Calculated properties

BiAuCl6 [P-1] was studied in hybrid DFT (HSE06), where its calculated least direct gap equals 2.77 eV, its calculated band gap with spin-orbit coupling equals 2.73 eV and its calculated least direct gap with spin-orbit coupling equals 2.75 eV.